DFT results

PET-OMat-S (machine-learned potential) predicts that Ge2Se3 [C2/c] (remark: doubtful: it relaxed to a cell whose proportions differ from the given one's by over 8%) has a ΔH_f of -0.1 eV/atom.
r²SCAN gives CeLuK2F8 [P4/mmm] (remark: doubtful: it includes the strain energy of another functional's geometry) a ΔH_f of -3.9 eV/atom.
GGA-PBEsol gives ordered HgSe0.8Te0.2 [Immm, orthorhombic] a ΔH_f of -0.1 eV/atom.
PET-OMAD-S (machine-learned potential) gives ScGaIn4N6 [Pmm2, orthorhombic] a ΔH_f of -0.4 eV/atom.
r2SCAN+D3(BJ) predicts that SnTa2S4Se2 [P3m1, trigonal] has a ΔH_f of -0.8 eV/atom.
SevenNet-l3i5 (machine-learned potential) predicts that Mo5Ta2 [I4/mmm, tetragonal] has a ΔH_f of -0.2 eV/atom.
HSE predicts that In2Au6Sb [C2/m, monoclinic] has a ΔH_f of -0.1 eV/atom.
BEEF-vdW predicts that In2Mn2LaB [P4/mmm, tetragonal] has a ΔH_f of -0.1 eV/atom.